Simulation summary

Compound & Space group & System & Functional & Remark & Result & observed \\
\hline
D03 Mn$_3$Si & - & - & r2SCAN & doubtful: the cells may be in different spin or electronic states, so their differences needn't come from the stated change & electronic density of states near the Fermi level (within about 0.4 eV) 0.595 states/eV per atom; spin polarization near the Fermi level -43.65 %; largest on-site spin moment 1.653 μB & ordered moment 1.72 μB (DO3, for Mn, B site) \\
MoP$_2$ & P2$_1$ & - & HSE06 & - & electronic density of states near the Fermi level (within about 0.4 eV) 0.121 states/eV per atom & - \\
elpasolite BiNaCs$_2$F$_6$ & - & neutral vacancy on the F sublattice, 30-atom cell & PBEsol & - & total magnetic moment per cell 1 μB; largest on-site spin moment 0.239 μB & - \\
Au$_5$Ni(100) slab & C2/m & 13.1 Å film & r2SCAN & - & mean nearest-neighbour (NN) spacing 2.689 Å; separation of the film's two opposite outermost atomic planes 11.69 Å; shortest nearest-neighbor distance 2.625 Å & - \\
IrIn3 & Pnma & - & r2SCAN & - & atomic volume 20.9 Å3/atom & - \\
GaFrS$_2$(100) slab & C2/c & 10.3 Å film & HSE06 & - & electron affinity (EA) 2.28 eV & - \\
Cu$_5$Pt$_4$(001) slab & I4/mmm & 7.6 Å film & r2SCAN+SOC & - & WF 5.17 eV & - \\
GaAl$_3$Rh$_4$Li$_8$ & P-43m & - & LAK & - & electronic density of states near the Fermi level (within about 0.4 eV) 0.296 states/eV per atom; ΔH$_{mix}$ relative to Li$_2$RhGa (F-43m) and Li$_2$RhAl (F-43m) -1.214 meV per atom & - \\